1. BaY2O4 (space group Pnma), Y interstitial: r2SCAN with HSE06 band edges unpaired-spin count for q = +3 0.00, unpaired-spin count for q = +2 1, unpaired-spin count for q = +1 0.00
2. Co2B (space group I4/mcm), dilute F on the B site: r²SCAN (remark: with a chemical potential of -0.57 eV for the replaced atom) enthalpy of solution from the pure element 1.67 eV
3. GdIr2 (space group Fd-3m), (100) surface, ending in half a plane of Gd over 2 Ir: r²SCAN vertical relaxation of surface gadolinium (negative towards the centre of the slab) -0.20 Å
4. ScUS4 (space group C2/m): r2SCAN+rVV10 U-projected spin moment magnitude from a calculation with spin-orbit coupling 1.07 Bohr magnetons
5. Bi2InS4Cl(10-1) slab (space group C2/m), outermost layer S, subsurface S and Bi: r2SCAN+rVV10 azimuthally averaged tensile surface stress 0.6 N/m
6. LuNi4Cd(100) slab (space group F-43m), outermost layer 2 Ni, subsurface Lu and, on the other side, outermost layer Cd, subsurface 2 Ni: r²SCAN average surface energy 2.06 J/m2, average of the principal surface stresses (mean of both faces, tension positive) 1.6 N/m
7. Cu2O (space group Pn-3m), Cl on O's site next to Cl on O's site: HSE06 (remark: the host may rearrange around Cl_O(-1)) E_bind (positive if bound) for Cl_O⁻¹ + Cl_O⁺¹ ⇌ (Cl_O–Cl_O)⁰ 1.31 eV, E_bind (positive if bound) for Cl_O⁻¹ + Cl_O⁰ ⇌ (Cl_O–Cl_O)⁻¹ 1.43 eV, E_bind (positive if bound) for Cl_O⁻¹ + Cl_O⁻¹ ⇌ (Cl_O–Cl_O)⁻² 0.75 eV
8. MgSnP2 (space group I-42d): r²SCAN calculated lowest direct bandgap including spin-orbit interaction 1.76 eV
9. monoclinic HfO2 (space group P21/c), complex formed by Sr on the Hf site and Sr on the Hf site: r²SCAN (remark: the host may rearrange around Sr_Hf–Sr_Hf(-2); the host may rearrange around Sr_Hf(0)) E_bind (positive if bound) for Sr_Hf⁻² + Sr_Hf⁰ ⇌ (Sr_Hf–Sr_Hf)⁻² 1.21 eV
10. NiPtBi4 (space group P2/m): r2SCAN+rVV10 Fermi-level DOS including spin-orbit effects 0.57 per eV per atom
11. Cu3PSe3S (space group Cm), vacant Se site, 4b (0.14 0.26 0.26), allowed μi giving the lowest defect E_form: r2SCAN with HSE06 band edges (remark: further charges may be stable) E_form (EF at midgap) 1.15 eV
12. pectolite (NaCa2Si3O8(OH)), O interstitial: HSE06 charge-state transition level (+1/+2) referenced to the VBM 0.29 eV, charge-state transition level (+1/+2) under the CBM 6.47 eV, charge-state transition level (0/+1) referenced to the VBM 1.10 eV, charge-state transition level (0/+1) under the CBM 5.66 eV, charge-state transition level (-2/0) referenced to the VBM 3.42 eV, charge-state transition level (-2/0) under the CBM 3.34 eV
13. BaSrTi2O6 (space group I4mm): r²SCAN atomic volume 12.5 A^3/atom
14. AsP (space group P2/m): r2SCAN+rVV10 layer thickness between outermost atomic planes 2.35 Å, interlayer d-spacing of the bulk 5.58 Å, minimum interatomic separation between neighbouring layers 3.25 Å
15. Na3NiH5(100) slab (space group Cmcm), outermost layer NaH, subsurface NaNiH3, from the bulk band edges: r²SCAN conduction band minimum below the vacuum level 1.25 eV
16. LuRh0.75V0.25O3 (space group Pnma), random substitutional alloy: r2SCAN+U mixing enthalpy -0.4 meV/atom, solid-solution interaction parameter W -0.012 eV per shared site, spin magnetisation per atom 0.10 μ_B/atom, ρ_calc 9.42 g/cm3, volume expansion relative to Vegard's rule 0.0 %